{"formula": "RbMgCrCl6", "sg": "P312", "xc": "LDA", "largest single-site spin moment (m_max) [μ_B]": 2.693}
{"formula": "Pt4Al", "sg": "I4/m", "xc": "r2SCAN", "formation energy [eV per atom]": -0.5}